First-principles data

## Mg on Ga's site near the interface of amorphous SiO2 on amorphous InGaZnO4, 2.7 Å into the amorphous InGaZnO4 from interface 1
hybrid DFT (HSE06) results
remark: one site in one model; a metastable level; this method missed its lab check
trap energy ET − EV for the 0/-1 transition, with respect to the a-InGaZnO4 valence band: 1.00 eV